Simulation summary

Calculations on HgTlAsS3 (110) (space group No. 64) (top layer Tl, then S and 2 S) with r2SCAN+rVV10 yield an outer atoms move out from slab middle (Tl) of 0.13 Å.
Calculations on the (010) surface of CaBiO(PO4) (space group P-1) (ending in O over P) with r2SCAN yield an outer atoms move out from slab middle (O) of -0.38 Å.
Calculations on the (0001) surface of NiRh3Ga2 (space group P-3m1) (ending in half a plane of Rh over Ga) with r2SCAN yield an outer atoms move out from slab middle (Rh) of -0.31 Å.
With r2SCAN, we obtain for In2Pd8Se (101) (space group No. 123) (top layer a half layer of Pd, then Pd and Pd) an outer atoms move out from slab middle (Pd) of -0.26 Å.